When a substitutional Zn impurity at the Ga site (Zn_{Ga}) (next to 1 In and 3 Se) in trigonal Ga₃InSSe₃ [P3m1] (1/12 substitution) is calculated with DFT (LDA) (remark: doubtful), the cell spin magnetic moment is 0.466 Bohr magnetons and the maximum local spin moment is 0.039 Bohr magnetons.
When a substitutional Se impurity at the N site (Se_{N}) (next to 2 Ga and 2 In) in monoclinic AsGaIn₂N₂ [C2] (1/10 substitution) is calculated with SevenNet-0 (machine-learned potential), the energy of substitution is -1.05 eV.
We ran r2SCAN+rVV10 on orthorhombic GeO₁₆Si₃Sn₄ [Imm2] and found that its ΔEf is -2.21 eV per atom.
When monoclinic As₂In₆NPSb₂ [Cm] is calculated with DFT-r2SCAN, the calculated band gap is 0.00 eV.
When a sheet of SnPtSe4 [C2/m] (1 layer) is calculated with PBE+D3(BJ), the cleavage energy is 0.43 J/m^2.
When a neutral missing K atom (V_{K}) in tetragonal F₂HK (32-atom host supercell, chemical potentials taken from the elemental phases) is calculated with MACE-MPA-0 (machine-learned potential), the E_f is 5.10 eV.
We ran r2SCAN+D3(BJ) on monoclinic AlAs₂Ga [Cm] (remark: doubtful: it includes the strain energy of another functional's geometry) and found that its ΔEf is -0.52 eV per atom.
When a two-dimensional structure of 3R-MoS₂ (1-layer) is calculated with r2SCAN+rVV10, the calculated band gap is 1.77 eV.
When a substitutional C impurity at the N site (C_{N}) in willemite-II N₄Si₃ (1/16 substitution) is calculated with RPBE (remark: doubtful: it includes the strain energy of another functional's geometry), the energy of substitution is 2.86 eV.
When a (110) surface slab of Fe (~8 Å thick, outermost Fe replaced by Ru) is calculated with DFT-PBE, the mean nearest-neighbour distance is 2.452 angstrom, the geometric thickness (center to center of the outermost atoms) is 6.322 angstrom and the distance from a substituent to the closest unsubstituted atom of the slab is 2.564 angstrom.
When rhombohedral LiNaNbO₆Ta [R3] is calculated with DFT-PBEsol, the incompressibility is 84 GPa.
When a neutral missing N atom (V_{N}) (next to 3 Al and 3 Ga) in rhombohedral AlGaN₄Sc₂ [R3m] (32-atom host supercell, chemical potentials taken from the elemental phases) is calculated with PET-OMAD-S (machine-learned potential), the E_f is 2.56 eV.
We ran SCAN on the (111) diamond cubic Si surface (15.7 Å film with H-terminated surfaces) and found that its calculated band gap is 1.13 eV. As measured, bulk Si (Fd-3m) has a band gap of 1.1 eV (bulk).
When the (010) orthorhombic NbW surface [Cmme] (9.1 Å thick) is calculated with DFT-PBE, the surface formation energy is 2.68 J/m^2.
When a neutral Ga antisite on the Al site (Ga_{Al}) (site 2 of 3) in monoclinic AlGaN₂ [Cm] (supercell size: 36 atoms) is calculated with DFT-PBEsol, the average nearest-neighbor outward relaxation at the defect site is 0.046 angstrom and the maximum displacement of a host atom from its unrelaxed position is 0.054 angstrom.
We ran PW91 on the (100) surface of Cd2Al5 [I4/mmm] (5.9 Å film) (remark: doubtful) and found that its DOS within ~0.2 eV of EF is 0.370 states/eV per atom.
When a (111) surface slab of Au (thickness: approx. 12 Å) is calculated with DFT-PBEsol, the lattice parameter a is 2.902 angstrom.
We ran PBEsol+D3(BJ) on a (110) film of SnSeS (about 8 Å thick ({100} on the underlying cubic axes)) and found that its calculated band gap is 0.67 eV.
When the (001) monoclinic AuBi₂PdSn₆ surface [P2] (17.6 Å thick) is calculated with DFT (LDA) (remark: doubtful: it includes the strain energy of another functional's geometry), the surface formation energy is 0.57 J/m^2.
When triclinic Hf₄S₁₂SnTi [P1̄] is calculated with r2SCAN+D3(BJ), the mean interatomic distance between titanium and its 6 nearest neighbouring atoms is 2.457 angstrom.
We ran PBE+D3 on the (111) surface of Li2O [Fm-3m] (5.3 Å film) and found that its electron affinity χ is 0.96 eV.
When the (100) orthorhombic CoCuSi₂ surface [Pmn2₁] (6.8 Å thick) is calculated with DFT-PBEsol, the surface formation energy is 1.99 J/m^2.
We ran DFT-r2SCAN on the (010) surface of NiAuSn8 [C222] (5.8 Å film) and found that its WF is 4.32 eV.
We ran DFT-PBEsol on a neutral As vacancy in rock-salt AlAs [Fm-3m] (54-atom cell) (remark: doubtful) and found that its DOS within ~0.4 eV of EF is 0.302 states/eV per atom.